First-principles data

As measured, CaCuO2 (P4/mmm) has a band gap of 1.5 eV. CaCuO2 (Cmcm) was studied in DFT-HSE06, where its computed bandgap equals 0.00 eV. the strontium platinum gallium germanide Sr₃PtGa₃Ge₂ (P6̄2m, #189) was studied in HSE12s (remark: doubtful), where its D(E) averaged from about 0.2 eV below to about 0.2 eV above EF equals 0.315 states/eV per atom.